Crystal & Case & Method & Remark & Result \\
\hline
*N$_2$O → *N$_2$ + *O on Mo(110) predosed with chlorine to 8.9 atoms nm⁻² & A = 1.12 nm² & harmonic transition-state theory on optB88-vdW//rev-vdW-DF2 & the same calculation in rev-vdW-DF2 missed its lab check on clean surfaces' barriers; the barrier may be far too high, as the path may not begin at the reactant's lowest pose; the layer rearranges into a higher form than its reference, and a lower one may exist & log10 of the reactive sticking coefficient at 300 °C, neglecting site blocking by the layer -0.1 \\
Ru(acac)2(CO)$_2$* ⟶ Ru(acac)2(CO)* + CO* over Ru(0001) at a precoverage of 23.9 B nm⁻² & 1.59 nm² cell, acac: acetylacetonate & harmonic transition-state theory on r2SCAN+rVV10//rev-vdW-DF2 & the same calculation in rev-vdW-DF2 missed its lab check on clean surfaces' barriers; the barrier may be too high, as the path starts above the reactants' lowest state; the saddle has no imaginary mode on a rigid slab; the surface itself rearranges; the search may have missed a lower arrangement of the layer; may be too fast, as any rise to the separated fragments isn't counted & log10 of the reactive sticking coefficient at 300 °C -0.4 \\